DFT results

## SrCaZn2Sn2 [No. 12]
vdW-DF3-opt1 results
density of states within about 0.4 eV of the Fermi level: 0.245 states/eV per atom

## Pd6TeS [No. 38]
GGA-PBEsol results
density of states within about 0.4 eV of the Fermi level: 0.615 states/eV per atom